## CoPdSe3 [R3c]
PBEsol results
calculated band gap: 0.00 eV

## trigonal GaBP$_{2}$ [P3m1], -0.8% biaxial strain in the (11-20) plane
GW (G0W0 from r²SCAN) results
calculated band gap: 0.81 eV

## cubic ordered Si$_{0.5}$Sn$_{0.5}$ [F-43m], +0.75% biaxial strain in the (111) plane
SCAN0 results
calculated band gap: 1.72 eV

## tetragonal HfVSb [I4/mmm], -0.5% biaxial strain in the (110) plane
HSE06 results
calculated band gap: 0.00 eV

## Hf3CdHg2Ga6 [C2/m], at 12 GPa
OFR2 results
calculated band gap: 0.00 eV

## C8H4As2 [P21/c], at 1.5 GPa
rVV10 results
calculated band gap: 0.00 eV

## orthorhombic CrFeH [Pmma], +1.5% biaxial strain in the (100) plane
LAK results
calculated band gap: 0.00 eV

## orthorhombic Ru$_{2}$IrCo$_{3}$Ni$_{2}$ [Pmmm]
PBEsol+DMFT results
calculated band gap: 0.00 eV

## rhombohedral Y$_{3}$Sc$_{3}$Zn$_{2}$N$_{2}$ [R-3m]
PBEsol results
calculated band gap: 0.00 eV

## XeF4 [I4/m], +1.5% shear strain between [001] and [110]
HSE06+D3 results
calculated band gap: 5.31 eV

## C8Br8O2Te2 [P-1]
r²SCAN+D3(BJ) results
calculated band gap: 0.81 eV

## tetragonal TiCo$_{2}$Sn [P4/mmm], -1% biaxial strain in the (001) plane
PBEsol+DMFT results
calculated band gap: 0.00 eV

## monoclinic Pt$_{3}$Si
HSE06 results
calculated band gap: 0.00 eV

## Ti3Pd5 [P4/mmm], +2.4% uniaxial strain along [100]
HSE06 results
calculated band gap: 0.00 eV

## rhombohedral Co$_{5}$Cu$_{3}$ [R-3m], +2.25% biaxial strain in the (0001) plane, other dimensions held
PBEsol+DMFT results
calculated band gap: 0.00 eV

## Lu2CCl2 [R-3m], -1% uniaxial strain along [1-100]
LDA (VWN) results
calculated band gap: 0.72 eV